Formula & Symmetry & System & Method & Remark & Result & expt. \\
\hline
RbK2BiI6 (rubidium potassium bismuth iodide) & R3 & Cs substituting for K (site 1 of 2), 1 of 8 replaced & r²SCAN+D4 & doubtful: it includes the strain energy of another functional's geometry & substitution energy E$_{sub}$ -0.16 eV & - \\
Mg$_3$CdF$_8$ & Cmmm, #65 & neutral Mg monovacancy ($\mathrm{V_{Mg}}$) (site 2 of 2), 24-atom supercell & WC & - & total spin moment per cell 2 μ_B; largest atomic spin magnetic moment 0.271 μ_B & - \\
Pd$_3$In & Pmmn, #59 & (100) slab, thickness t = 9.2 Å & r²SCAN+SOC & - & electron work function 4.79 eV & - \\
La$_2$Pd$_4$ZnAl$_3$ & C222, #21 & neutral La monovacancy ($\mathrm{V_{La}}$), 30-atom supercell & r2SCAN & - & average nearest-neighbor outward relaxation at the defect site -0.036 angstrom; largest host-atom relaxation distance 0.183 angstrom & - \\
V$_3$Mo & Cmcm, #63 & (110) slab, thickness t = 14.6 Å & HSE06 & - & electron work function 3.98 eV & - \\
TaNbCN & P63mc & neutral Nb-on-Ta antisite, 32-atom cell, from the pure elements & LDA & doubtful: it includes the strain energy of another functional's geometry & formation energy E$_f$ -0.01 eV & - \\
BaMnP$_2$Se$_8$ & P$\bar{3}$, #147 & - & r2SCAN & - & lattice constant a 6.225 angstrom; c lattice constant 9.046 angstrom; mass per unit volume 4.846 g/cm^3; mean NN distance 2.355 angstrom; minimum nearest-neighbour distance 2.160 angstrom & - \\
orthorhombic-II HfO$_2$ & - & Mo on the Hf site ($\mathrm{Mo_{Hf}}$), 1 of 8 replaced & HSEsol & - & calculated widest band gap in the vicinity of the Fermi level 2.666 eV; calculated energy gap between occupied and unoccupied states 2.666 eV; total spin moment per cell 2 μ_B; largest atomic spin magnetic moment 1.211 μ_B & undoped HfO2 (monoclinic, P21/c): band gap 5.8 eV \\
La$_3$Au$_2$Ag$_3$ & P$\bar{6}$2m, #189 & (10$\bar{1}$0) slab, thickness t = 6.4 Å & HSE06 & doubtful & D(E) averaged from about 0.2 eV below to about 0.2 eV above E$_F$ 0.552 states/eV per atom & - \\
layered perovskite K$_2$NiF$_4$ & - & (001) slab, thickness t = 6.5 Å & sX-LDA & not the ground state & largest atomic spin magnetic moment 1.856 μ_B & - \\
Ti$_2$MoPd & Fm$\bar{3}$m, #225 & neutral antisite Pd on the Ti sublattice ($\mathrm{Pd_{Ti}}$), 32-atom supercell & r2SCAN & - & average nearest-neighbor outward relaxation at the defect site 0.034 angstrom; largest host-atom relaxation distance 0.067 angstrom & - \\
NaSrCuF$_6$ & P312, #149 & neutral native Sr interstitial ($\mathrm{Sr_{i}}$), 27-atom supercell & DD-r²SCANH & doubtful & calculated widest band gap in the vicinity of the Fermi level 6.145 eV & - \\
Ru2PtAl3 & Cmmm & Cd substituting for Al (14-fold site), 1 in 12 & WC & doubtful: it includes the strain energy of another functional's geometry & substitution energy E$_{sub}$ 2.66 eV & - \\
NbMo$_3$S$_6$Se$_2$ & Pm, #6 & - & r²SCAN+D3(BJ) & - & lattice constant a 5.619 angstrom; unit-cell edge length b 3.246 angstrom; c lattice constant 12.39 angstrom & - \\
Mg$_5$In$_2$Ga & I4/mmm, #139 & (100) slab, thickness t = 8.9 Å & r2SCAN & - & specific surface energy 0.64 J/m² & - \\
Pt2Rh3RuIr & Cm & - & PET-OMAD-S (machine-learned potential) & - & ΔH$_f$ -0.01 eV/atom & - \\